DFT results

[r2SCAN] Ca4Mg (space group #12): bulk modulus B = 20 GPa